Simulation summary

crystal, symmetry, method, result, expt.
rhombohedral nitrogen(III) fluoride, "R3m, no. 160", r2SCAN+rVV10, heat of formation -0.56 eV per atom, -
orthorhombic B3BeIr, "Pmn2_1, no. 31", DFT (PBEsol), density 9.48 g/cm^3; energy above the convex hull of competing phases 90 meV atom⁻¹, -
cubic Ag2GeLi, "Fm-3m, no. 225", DFT (PBEsol), net spin moment 0.00 μB per atom, -
cubic GaHLi3 (210) surface, "Pm-3m, no. 221", r2SCAN meta-GGA, surface energy γ 0.52 J/m2, -
tetragonal Li3SnTe, "P4/nmm, no. 129", DFT (PBEsol), shear modulus μ 18 GPa; Young's modulus E 45 GPa, -
rhombohedral In2MoS2, "R-3m, no. 166", vdW-DF-cx, density 6.21 g/cm^3; energy above the convex hull of competing phases 33 meV atom⁻¹; D(E_F) 0.32 per eV per atom, -
tetragonal Co8Sn, "I4/mmm, no. 139", r2SCAN meta-GGA, incompressibility 180 GPa, -
monoclinic vanadia, "Cc, no. 9", r2SCAN+D4, density 3.31 g/cm^3; energy above the convex hull of competing phases 20 meV atom⁻¹, "V2O5 (Pmmn): density 3.352 g/cm³ (295.75 K, pyknometry)"